Computed values

- bare Cu2O(111), S atom (in CH3O3S; bonded to 3 O and C; accepting an H bond from O) of reacted MeSO3H (split into CH3O3S (on Cu) and H (on O)), coverage 0.81 per nm²: PBEsol ΔSCF on r2SCAN+rVV10 geometries (remark: its lab check passed, but had no case like this; another termination may be more stable; the surface is metastable, as it has a lower form; includes a rearrangement of the slab; other products may be lower; less sure, as electrons probably drifted into a level that the hole pulls down) core-level S 2p3/2 binding energy (from the vacuum level of the adsorbate-free surface, calibrated to one measured line) 172.89 eV
- OH-terminated m-HfO2(-111) (terminal OH: 2.3 nm⁻², bridging OH: 2.3 nm⁻²), S atom (bonded to 2 O, and to O of the surface) of intact adsorbed SO2, coverage 0.76 per nm²: HSE06 ΔSCF on r2SCAN+rVV10 geometries (remark: its lab check passed, but had no case like this; less sure, as electrons probably drifted into a level that the hole pulls down) core-level S 2p3/2 binding energy (from the vacuum level of the adsorbate-free surface, calibrated to one measured line) 172.74 eV
- bare GaAs(110), S atom (in F3S, which has no bond to the surface; bonded to 3 F) of reacted SF6 (split into F3S (with no bond to the surface) and 3 × F (on Ga)), coverage 0.74 per nm²: r2SCAN ΔSCF on r2SCAN+rVV10 geometries (remark: its lab check passed, but had no case like this; other products may be lower; less sure, as electrons probably drifted into a level that the hole pulls down; a charge-transfer final state, so the main line may lie higher; functionals disagree widely) core-level S 2p3/2 binding energy (from the vacuum level of the adsorbate-free surface, calibrated to one measured line) 174.58 eV
- Ge(100)-2×1 surface saturated with H–Ge–Ge–SH dimers, all oriented the same way within a row, surface S atom (bonded to Ge, and to Zn of the adsorbate; 0.1 Å below the adsorbate-free surface's top heavy atom) beside the adsorbed product of the step S-H* + ZnEt2 → S-ZnEt* + C2H6, coverage 0.78 per nm²: HSE06 ΔSCF on r2SCAN+rVV10 geometries (remark: its lab check passed, but had no case like this; the product may have lower forms) core-level S 2p3/2 binding energy (from the vacuum level of the adsorbate-free surface, calibrated to one measured line) 166.02 eV
- bare cubic TaN(100), distorted, S atom (bonded to 2 C, and to Ta of the surface) of intact adsorbed thiophene, coverage 0.65 per nm²: r2SCAN ΔSCF on r2SCAN+rVV10 geometries (remark: its lab check passed, but had no case like this; the thin slab distorts; the surface is metastable, as it has a lower form; the slab is probably too thin, so it may be 0.4 eV off) core-level S 2p3/2 binding energy (from the Fermi level, calibrated to one measured line) 163.40 eV
- α-cristobalite SiO2(101) slab with single (Q3) silanols at a coverage of 4.9 nm⁻², S atom (in HMnS; bonded to H and Mn; accepting an H bond from O) of the adsorbed product of the step O-Mn(EtCp)* + H2S → O-Mn(SH)* + EtCpH (earlier: Mn(EtCp)2 binds at O-H and loses EtCp as EtCpH), coverage 0.61 per nm²: PBEsol ΔSCF on r2SCAN+rVV10 geometries (remark: its lab check passed, but had no case like this; the product may have lower forms) core-level S 2p3/2 binding energy (from the vacuum level of the adsorbate-free surface, calibrated to one measured line) 167.45 eV
- Al2O3 on InGaZnO4 (both amorphous), added S atom (bonded to 1 O at 1.67 Å, 1 Ga at 2.28 Å and 1 In at 2.57 Å; 1.6 Å into the amorphous InGaZnO4 from the interface) at an O vacancy with added S (charge +2; 1.6 Å into the amorphous InGaZnO4 from the interface) in a stack: HSE06 ΔSCF (remark: atoms' shifts narrowly missed their lab check; one small model of the interface) core-level S 2p3/2 binding energy (from the valence band maximum of amorphous InGaZnO4, calibrated to one measured line) 161.62 eV